Within r2SCAN, a Ti_Zr center (next to 2 Ni and 10 Si) in Zr2NiSi3 (Fmmm) (1/8 substitution) is found to have a N(E) within ~0.4 eV of EF of 0.285 states/eV per atom.